First-principles data

Q: What does r²SCAN give for interstitial H near the interface of nitrided SiO2 on 4H-SiC(11-20) (on the a-SiO2 side, 3.8 Å from interface 2, bonds: 1 N at charge +1, 1 Si at charge -1) (remark: one site in one model; its depth differs with its charge; the same calculation in HSE06 missed its lab check)?
A: The Fermi level above the 4H-SiC VBM at which charge states +1 and -1 have equal formation energy is 1.98 eV.